Simulation summary

CsRu2As2 [I4/mmm, no. 139], (101)-oriented surface, 11.6 Å thick by DFT (r2SCAN) => density of states within about 0.2 eV of the Fermi energy 0.708 states/eV per atom
molybdenum(III) iodide (MoI3) [Pmmn, no. 59], substitutional Se impurity at the I site (SeI) (site 2 of 4), substituted fraction x = 1/24 by rVV10 (remark: doubtful: this method may have relaxed the cell to another structure than the given one) => max. atomic spin moment ms 1.840 μ_B
RbKMgSnTe4 [I222, no. 23] by SCAN => CBM effective mass 0.42 m_0
Rb2TeAt6 [I4/m, no. 87], (101)-oriented surface, 6.7 Å thick by MS1 (remark: doubtful: it includes the strain energy of another functional's geometry) => surface formation energy 0.05 J/m2
TiTa3RuCo7 [R3m], Fe substituting for Ru, 1 in 4 by PBEsol+DMFT => largest persistent d-electron local moment in the paramagnet 0.567 μ_B, maximum short-time (τ = 0) d-shell moment 1.878 μ_B
ordered Hf0.25Zr0.5Ti0.25N [P3m1, no. 156] by DFT (r2SCAN) => density of states within about 0.2 eV of the Fermi energy 0.284 states/eV per atom
Mo3VSe7Te [Cm] by r2SCAN+D3(BJ)-ATM => density of states within about 0.4 eV of the Fermi energy 0.419 states/eV per atom
WCr2 [P63/mmc, no. 194], (10-10)-oriented surface, 8.2 Å thick by DFT (r2SCAN) => computed band gap 0.00 eV